| Formula | Symmetry | System | expt. | Functional | Remark | Result |
|---|---|---|---|---|---|---|
| monoclinic tantalum(V) oxide | C2/m | - | Ta2O5 (phase not stated): shear modulus = 58 GPa (effective C44 of textured sputtered film, surface acoustic waves), Young's modulus = 144 GPa (film, dual ion beam sputtered, after annealing), Poisson's ratio = 0.23 (deposited film), longitudinal speed of sound = 4.8 km/s (textured polycrystalline sputtered film), transverse speed of sound = 2.6 km/s (textured polycrystalline sputtered film) | HSE | - | shear modulus (Hill average) 26.74 GPa; Young's modulus (Hill average) 71.46 GPa; Poisson's ratio (Hill average) 0.336; longitudinal speed of sound in a polycrystal 4.321 km/s; transverse speed of sound in a polycrystal 2.145 km/s; elastic Debye temperature 273.3 K |
| triclinic Sc₈TiC₆ | P1 | two solute atoms far from each other | - | PET-MAD-S 1.6 (machine-learned potential) | - | interaction energy of the pair (negative for attraction) -0.035 eV |
| tetragonal MgHf₁₂In₃ | P4/mmm | Zr(Hf) center (site 4 of 5), 8.33% Zr substitution | - | r2SCAN+SOC | - | density of states within about 0.4 eV of the Fermi level 0.833 states/eV per atom |
| monoclinic SrAg₂Te₂ | C2/c | (010) surface plane, 8.8 Å thick film | - | HSE | - | computed smallest direct gap 1.885 eV |
| trigonal NiCu₅ | P-3m1 | (10-10) surface plane, 8.7 Å thick film | - | HISS | doubtful | work function 4.3 eV |
| Sr2PdIn2 | - | (001) film, about 11 Å thick (on the ordered crystal's own axes) | - | HSE | - | work function 3.1 eV |
| cation-ordered orthorhombic zinc titanium nitride | - | (010) surface plane, 13.0 Å thick film | - | r2SCAN+rVV10 | - | ionization energy 4.6 eV |
| CsNaSb | I4/mmm | As substituting for Sb, 1 in 10 | - | PET-MAD-S 1.6 (machine-learned potential) | - | substitution energy 0.2 eV |
| chalcopyrite CuBSe₂ | I-42d | Ga(Cu) center, 1 out of 8 | - | GGA-PBEsol | - | substitution energy 2.3 eV |
| hexagonal LaNi₂Ga | P6₃/mmc | - | - | HSEsol | - | computed band gap 0.0 eV |
| monoclinic NbSn₂PtS₈ | P2/m | 2D sheet, 2L | - | vdW-DF2 | doubtful | density of states within about 0.2 eV of the Fermi level 0.351 states/eV per atom |
| rhombohedral Pd₅Sn | R32 | - | - | TM | - | volume 15 Å³ per atom |
| monoclinic Pb₂HgS₂I₂ | C2/m | neutral V(Pb) center, 35-atom supercell | - | TASK | - | net spin moment of the cell 1.954 μB; largest spin moment on one atom 0.320 μB |
| orthorhombic TaNb₂B₄ | Immm | - | - | r²SCAN | - | reflectance at 589 nm 50.74 %; refractive index at 589 nm 3.034; extinction coefficient at 589 nm 2.892; refractive index at 193 nm 2.086; extinction coefficient at 193 nm 2.096 |
| rhombohedral ordered Cd₀.₂₅Hg₀.₇₅S₀.₂₅Te₀.₇₅ | R3m | Cu(Cd) center, 1 out of 4 | - | HSE | - | computed widest gap near the Fermi level 0.244 eV; computed gap between filled and empty levels 0.000 eV |
| cubic V₆PtAl | Pm-3 | neutral Al(Pt) center, 32-site supercell, all Δμ = 0 relative to the elemental phases | - | r²SCAN | - | formation energy 1.3 eV |
| trigonal Ba₃Ta₂CrO₉ | P-3m1 | - | - | HSE | doubtful: it includes the strain energy of another functional's geometry | formation energy -2.9 eV per atom |
| Sr2CaPbSe4 | P2/m | Al substituting for Pb, 1 in 4 | - | r²SCAN | - | lattice constant a 7.503 Å; lattice constant b 4.335 Å; lattice constant c 7.534 Å; mean distance from the doped site to its 6 nearest neighbours 2.908 Å; change in volume per atom -1.951 % |
| Li4MoO5 | P-1 | P substituting for O (site 2 of 5), 1 in 20 | - | r2SCAN+D3(BJ)-ATM | - | net spin moment of the cell 1 μB |
| orthorhombic ordered In₀.₅Al₀.₅P₀.₅As₀.₅ | Pmm2 | - | - | GGA-PBEsol | - | volume 24 Å³ per atom |
| monoclinic Ag₂CdSiS₃Te | Cm | - | - | HSE | - | electron effective mass 0.19 electron masses |
| wolframite-type indium orthovanadate | - | Zn(In) center, 1 out of 4 | - | GGA-PBEsol | - | substitution energy 2.2 eV |
| hexagonal KSrSb | P6₃/mmc | - | - | rev-vdW-DF2 | - | electron effective mass 0.14 electron masses |
| rhombohedral Y₈PSe₄S₃ | R-3m | neutral Seᵢ center, 32-atom supercell | - | HSE | - | density of states within about 0.4 eV of the Fermi level 0.299 states/eV per atom |